formula & symmetry & method & remark & result & lab value \\
\hline
cesium vanadium trioxide & #57 & revPBE+D3 & - & formation energy -2.25 eV per atom & - \\
GdRh$_{2}$Si$_{2}$ & #139 & rVV10 & in its own antiferromagnetic order & magnetic moment 0.00 μB per atom & - \\
LaTe3 & Cmcm & revPBE+D3 & - & volume 30.3 Å³ per atom & - \\
scheelite calcium wolframate & - & DFT (r2SCAN) & - & lattice constant a 5.243 Å; lattice constant c 11.352 Å & a = 5.25, c = 11.4 Å (scheelite) \\